Simulation summary

Q: What does LDA on r2SCAN+rVV10 geometries give for an M-phase (P21/c) Hf0.5Zr0.5O2 (-101) film with 8 layers of metal ions and vacuum on both sides (alternating planes of hafnium and zirconium, 2 by 1 cell, pristine surfaces) (remark: not checked against measurements)?
A: The surface energy σ (mean of both faces) is 1.58 J m⁻², the relative energy with the bulk monoclinic (P21/c) phase set to zero is 431.5 meV per cation and the vacuum-level difference ΔE_vac between the two sides (absolute value) is 0.00 eV.

Task: estimate the r2SCAN on r2SCAN+rVV10 geometries result for a free-standing (101) film of 8 cation layers cut from non-polar orthorhombic (Pbcn) ZrO2 (indexed on a 5.0 × 5.6 × 5.2 Å cell, with 2 H2O taken up on each face per 41 Å² cell) (remark: the same calculation in r2SCAN+rVV10 missed its lab check; the Pbcn crystal isn't quite a minimum; it may have no barrier to the lower form; only metastable).
Answer: surface energy σ (mean of both faces, relative to the crystal and free H2O at 0 K) 0.19 J m⁻²

Task: estimate the HSE06 on r2SCAN+rVV10 geometries result for an M-phase (P21/c) HfO2 (101) film with 8 layers of metal ions and vacuum on both sides (no adsorbates) (remark: not checked against measurements).
Answer: surface energy σ (mean of both faces) 1.70 J m⁻², relative energy with the bulk monoclinic (P21/c) phase set to zero 541.7 meV per cation and vacuum-level difference ΔE_vac between the two sides (absolute value) 0.01 eV